Computed values

Compound; Space group; Case; Method; Remark; Result
Pt5Ge; C2/m; -; PBEsol; -; compression modulus 247 GPa
ZnAlBO4; I-4; -0.8% biaxial strain in the (001) plane; DD-r2SCANH; -; theoretical electronic band gap 8.12 eV
LiInTe2; P-3m1; -; PET-OMat-S (machine-learned potential); -; lowest zone-center optical phonon frequency (negative if imaginary) 74.27 cm⁻¹
HfScZn2; Fm-3m; -; vdW-DF3-opt1; -; "density of states within about 0.2 eV of the Fermi energy 0.931 states/eV per atom; ⟨vF⟩ 2.470 10⁵ m/s; G_Hill 47.63 GPa; modulus of elasticity (Hill average) 124.3 GPa; stiffness matrix element C11 135.7 GPa; stiffness matrix element C12 91.21 GPa"
Ca2SiSe2S2; Cc; -; r2SCAN+D3(BJ); doubtful: it includes the strain energy of another functional's geometry; E_form -1.69 eV/atom
NbFeCoSi; F-43m; -; LDA; -; "density of states within about 0.2 eV of the Fermi energy 0.390 states/eV per atom; ⟨vF⟩ 2.417 10⁵ m/s; spin polarisation of the electronic states near the Fermi level 70.88 %; maximum local spin moment 1.027 Bohr magnetons"
Nb4Pt; Fmmm; -; PET-OMAD-S (machine-learned potential); -; lowest zone-center optical phonon frequency (negative if imaginary) 39.91 cm⁻¹
EuBi2O4I; P4/mmm; -; MACE-MPA-0 (machine-learned potential); -; lowest zone-center optical phonon frequency (negative if imaginary) 26.81 cm⁻¹
Sr2RuH6; Fm-3m; +3% biaxial strain in the (001) plane, other dimensions held; PBEsol; without LO-TO splitting; highest optical phonon frequency at Γ 1760 cm⁻¹
orthorhombic LaScO3; Pnma; (001)-plane biaxial strain: +0.8%; r2SCAN; -; "maximum distance from Sc to its first-shell neighbors 2.122 Å; out-of-plane strain ε⊥ for the (001) orientation -0.650 %"
HfSiO4; I41/amd; shear strain of +1.5% between the [110] and [001] directions; PET-MAD-S 1.6 (machine-learned potential); -; "strain-induced change in total energy 0.867 meV per atom; τ 1.722 GPa"
Cu5Ag; P-6m2; -; r2SCAN; -; E_form 0.10 eV/atom
TiSi3C4; Amm2; +2.25% strain applied along the [010] axis; r2SCAN; -; "maximum distance from Si to its first-shell neighbors 1.957 Å; average transverse strain -0.574 %"
Ba2CuO2F; R-3m; (0001)-plane biaxial strain: +2%; r2SCAN; -; "a-axis lattice constant 4.309 Å; unit-cell parameter c 24.13 Å; ρ_calc 4.997 g/cm³; mean nearest-neighbour (NN) spacing 2.243 Å; shortest Cu–neighbor distance in the first coordination shell 1.788 Å; maximum distance from Cu to its first-shell neighbors 1.788 Å"
Ba3In2O6; I4/mmm; +2% uniaxial strain along [110]; PBEsol; -; "lowest zone-center optical phonon frequency (negative if imaginary) 47.41 cm⁻¹; average high-frequency dielectric constant 4.860; n_avg (long-wavelength limit, mean over directions) 2.204"
Mg6Cu2Pd; P-3m1; -; MACE-MPA-0 (machine-learned potential); -; cell volume per atom 17.9 Å³ per atom
K2TlInCl8; I-4; at a pressure of 2 GPa; PET-OMAD-S (machine-learned potential); -; cell volume per atom 26.7 Å³ per atom
CSi2Ge2; Cm; -; GFN1-xTB (tight binding); -; cell volume per atom 18.1 Å³ per atom
BaCa2PSb; P4mm; -; DD-r2SCANH; -; theoretical smallest valence-to-conduction band gap at the same k-point 2.687 eV
BaPdGe3; I4mm; -3% strain applied along the [110] axis; r2SCAN; -; lowest zone-center optical phonon frequency (negative if imaginary) 97.27 cm⁻¹
Hf2Se4IBr3; P1; -; rVV10; -; cell volume per atom 29.0 Å³ per atom
V2Cu3Pd3; C222; -; HSE06; "not the ground state; doubtful: the cell and its end members may not have kept one structure"; enthalpy of mixing ΔH_mix from the I4/mmm end members VPd3 and VCu3 -198.6 meV per atom
monoclinic AlGaO3; -; -; r2SCAN; -; "ρ_calc 4.781 g/cm³; mean nearest-neighbour (NN) spacing 1.802 Å; a-axis lattice constant 12.11 Å; lattice parameter b 2.990 Å; unit-cell parameter c 5.709 Å; angle β between the conventional lattice vectors a and c 103.5 °"
NaBiO2; C2/c; -; r2SCAN; without LO-TO splitting; highest optical phonon frequency at Γ 494 cm⁻¹